Computed values

PBE0-D3(BJ) run on gaseous Si(NHMe)4 finished: dipole moment μ = 0.00 D, energy of the highest occupied molecular orbital = -5.98 eV, calculated frontier orbital energy gap = 5.73 eV, zero-point energy (ZPE) = 579.1 kJ/mol, standard absolute molar entropy, 298 K = 475 J/(mol K), harmonic wavenumber of the strongest infrared band = 3001 cm^-1